When Zr4N (zirconium nitride) (Pm-3m) is calculated with PBEsol+SOC, the density of states within about 0.2 eV of the Fermi level is 0.833 states/eV per atom. We ran AM05 on Co2NiGe2 (cobalt nickel germanide) (R3m) (-1.6% uniaxial strain along [11-20]) and found that its density of states within about 0.2 eV of the Fermi level is 0.505 states/eV per atom. When Sn2Pb2CGe3 (Pmm2) is calculated with AM05, the density of states within about 0.2 eV of the Fermi level is 0.202 states/eV per atom. We ran optB86b-vdW on YScAg4 intermetallic (C2/m) and found that its density of states within about 0.2 eV of the Fermi level is 0.425 states/eV per atom. When AgNi2In intermetallic (P63/mmc) is calculated with LDA (remark: doubtful: the average over energy may be far from the value at the Fermi level itself, and can even change the other way), the density of states within about 0.2 eV of the Fermi level is 0.656 states/eV per atom. When MgSc3C (magnesium scandium carbide) (Pm-3m) is calculated with vdW-DF-cx, the density of states within about 0.2 eV of the Fermi level is 1.274 states/eV per atom. When CuGaSn (P4/nmm) is calculated with HSE06, the density of states within about 0.2 eV of the Fermi level is 0.329 states/eV per atom. We ran revTPSS on CaLa intermetallic (P4/nmm) and found that its density of states within about 0.2 eV of the Fermi level is 1.251 states/eV per atom. When TaNbCSn (P-3m1) (on the lattice of VNbCSn) is calculated with HSE06, the density of states within about 0.2 eV of the Fermi level is 0.319 states/eV per atom. We ran r2SCAN on Nb2CuSi2 (niobium copper silicide) (Immm) and found that its density of states within about 0.2 eV of the Fermi level is 0.424 states/eV per atom, its Drude plasma energy (mean over directions) is 4.259 eV and its resistivity times mean free path, ρλ (mean over directions) is 14.04 10⁻¹⁶ Ω m². When SrYGa2 intermetallic (Amm2) is calculated with MS2 (remark: doubtful: the average over energy may be far from the value at the Fermi level itself, and can even change the other way), the density of states within about 0.2 eV of the Fermi level is 0.634 states/eV per atom. When RuCu8 intermetallic (I4/mmm) (at 3 GPa) is calculated with PBEsol, the density of states within about 0.2 eV of the Fermi level is 0.678 states/eV per atom. We ran MS-PBEl on CsN2 (I4/mmm) and found that its density of states within about 0.2 eV of the Fermi level is 0.764 states/eV per atom and its mean Fermi velocity is 3.315 10⁵ m/s. When NiGe (nickel germanide) (P213) is calculated with AM05, the density of states within about 0.2 eV of the Fermi level is 0.420 states/eV per atom. When Nb4Co3Ir intermetallic (I4/mmm) is calculated with LDA, the density of states within about 0.2 eV of the Fermi level is 0.917 states/eV per atom. We ran rVV10 on Sc2TiS4 (Cmmm) (on the lattice of Sc2HfS4) and found that its density of states within about 0.2 eV of the Fermi level is 0.614 states/eV per atom, its spin polarisation near the Fermi level is 44.26 % and its largest spin moment on one atom is 0.674 μB. When Ca3Ag2Al intermetallic (P4/mmm) is calculated with PBEsol, the density of states within about 0.2 eV of the Fermi level is 0.659 states/eV per atom, the Drude plasma energy (mean over directions) is 5.203 eV, the Drude plasma energy (in the basal plane) is 5.446 eV, the Drude plasma energy (along c) is 4.679 eV, the resistivity times mean free path, ρλ (mean over directions) is 12.59 10⁻¹⁶ Ω m² and the resistivity times mean free path, ρλ (in the basal plane) is 11.57 10⁻¹⁶ Ω m². When Au4CuSi (gold copper silicide) (Cmmm) (on the lattice of Au4CuGa) is calculated with optB86b-vdW, the density of states within about 0.2 eV of the Fermi level is 0.317 states/eV per atom. We ran r2SCAN on Ta2RhSi2 (tantalum rhodium silicide) (P4/mbm) and found that its density of states within about 0.2 eV of the Fermi level is 0.553 states/eV per atom. When Pt3Al (Pm-3m) (+1.6% biaxial strain in the (110) plane, other dimensions held) is calculated with HSE06, the density of states within about 0.2 eV of the Fermi level is 0.580 states/eV per atom, the mean Fermi velocity is 4.491 10⁵ m/s, the energy relative to the unstrained cell is 12.29 meV/atom and the mean in-plane stress, positive in tension is 8.240 GPa. We ran LDA on Ag2CdGeS2Te2 (Fmm2) and found that its density of states within about 0.2 eV of the Fermi level is 0.072 states/eV per atom, its shear modulus (Hill average) is 15.00 GPa, its Young's modulus (Hill average) is 41.44 GPa, its Poisson's ratio (Hill average) is 0.382, its longitudinal speed of sound in a polycrystal is 3.685 km/s and its transverse speed of sound in a polycrystal is 1.612 km/s. We ran PBEsol on Ca2Au intermetallic (I4/mmm) (on the lattice of Ca2Rh) (remark: doubtful) and found that its density of states within about 0.2 eV of the Fermi level is 0.687 states/eV per atom. We ran HSEsol on Zr2Ni4ZnAl intermetallic (P-3m1) and found that its density of states within about 0.2 eV of the Fermi level is 0.546 states/eV per atom. We ran HISS on ordered In0.5Ga1.5NAs (R3m) and found that its density of states within about 0.2 eV of the Fermi level is 0.059 states/eV per atom.